DFT results

RbNpTaO6 [Imma] | DFT (r2SCAN) | shortest Ta–O bond length: 1.95 angstrom | shortest Np–O bond length: 2.04 angstrom | shortest Rb–O bond length: 3.20 angstrom